Calculated properties

NaAg2 in Fd-3m, (211) surface | DFT-r2SCAN | specific surface energy: 0.72 J/m2
BiGaSe2 in R-3m | r2SCAN+rVV10 | mean atomic volume: 25.4 A^3/atom
HgCd3SnTe6 in Cc, no. 9 | DFT-HSE06 | calculated band gap E_g: 0.64 eV
Au2MoO4 in C222, no. 21 | r2SCAN+rVV10 | formation energy: -1.08 eV atom⁻¹
La2Cu2O5 in Pnma | r2SCAN+U | modulus of rigidity: 49 GPa | Young's modulus E: 132 GPa
CaLaIn6 in Fm-3m, no. 225, (111) slab | DFT-r2SCAN | specific surface energy: 0.66 J/m2
ZnAl3SiN5 in P1, no. 1 | HISS | calculated E_g (HISS): 5.43 eV | calculated E_g^dir − E_g (HISS): 0.14 eV
AgScS2 in Pnma, (010) surface | DFT-r2SCAN (remark: perhaps lowered by a distortion) | specific surface energy: 0.57 J/m2
Sr2OsMoO6 in P2_1/c, no. 14 | r2SCAN+U with independent particles and r2SCAN+U's gap, at long wavelengths | long-wavelength birefringence in the independent-particle approximation: 0.019 | index of refraction n(λ → ∞) at the independent-particle level: 2.99
NaInSn3Ge2 in P2_12_12, no. 18 | DFT-r2SCAN | formation energy: -0.06 eV atom⁻¹
beta-As2Te3, start: HSE06 | G₀W₀@HSE06 with spin-orbit coupling | classification margin from one-shot GW: 0.23 eV | E_inv (G0W0, negative for inverted bands): 0.23 eV
Sr2C3 in I-43d, no. 220, wavelength: 633, thickness: 10 | DFT-PBEsol | flat-surface solar absorptance: 60 % | visible light transmission (VLT) at 10 nm film thickness: 93 % | hyperbolic window width ΔE: 0.00 eV | reflectance contrast between polarisations at 633 nm: 0 points
Be2ClF7 in Cc, no. 9, (111) slab | r2SCAN+rVV10 (remark: may be polar) | specific surface energy: 0.55 J/m2
Ti4SiC3 in R-3m, no. 166 | DFT-r2SCAN | logarithmic average phonon frequency ω_log: 30.1 meV | electron–phonon coupling constant times mean square phonon energy in r2SCAN: 375 meV²
Hg2CoMoO6 in P-1, no. 2 | r2SCAN+U | mass per unit volume: 6.90 g cm⁻³ | energy above the convex hull of competing phases: 39 meV atom⁻¹
OsCuAl3 in P3m1, no. 156 | DFT-r2SCAN | mass per unit volume: 7.25 g cm⁻³ | energy above the convex hull of competing phases: 107 meV atom⁻¹ | atomization energy per atom: 4.92 eV atom⁻¹ | density of states at the Fermi energy: 0.42 per eV per atom